According to GGA-PBEsol, a neutral Re-on-Si antisite (ReSi) (6-fold site) in trigonal ReTaSi (P31m) (27-atom cell) has a density of states within about 0.4 eV of the Fermi level of 0.534 states/eV per atom. At the PET-OMat-S (machine-learned potential) level, monoclinic TiZrN (C2/m) shows a lowest optical phonon at the zone centre (negative if imaginary) of 150.1 cm⁻¹. According to BEEF-vdW, a (10-11) film of Nb6Ni7 (about 8 Å thick, with Zr for the outermost Nb) has a density of states within about 0.2 eV of the Fermi level of 1.159 states/eV per atom. At the MACE-MPA-0+D3(BJ) (machine-learned potential) level, monoclinic Zr$_{3}$HfS$_{6}$Se$_{2}$ (Cm) shows a bulk modulus of 40 GPa. According to optB88-vdW, a (11$\bar{2}$0)-oriented surface of trigonal Zn$_{2}$SrF$_{6}$ (P$\bar{3}$1m) (5.3 Å film) has an ionization potential of 8.3 eV. At the r²SCAN level, a neutral Zr-on-Y antisite (ZrY) in hexagonal ZrYB$_{4}$ (P6/mmm) (24-atom cell) shows a density of states within about 0.4 eV of the Fermi level of 0.178 states/eV per atom. At the HSE06 level, a neutral N interstitial in Ba2MgSbO6 (Fm-3m) (30-atom cell, from the pure elements) (remark: doubtful: it includes the strain energy of another functional's geometry) shows a formation energy of -1.4 eV. According to HISS, a (110)-oriented surface of orthorhombic Ba$_{2}$CdAsBi (Cmc2$_{1}$) (4.6 Å film) has a computed band gap of 1.3 eV.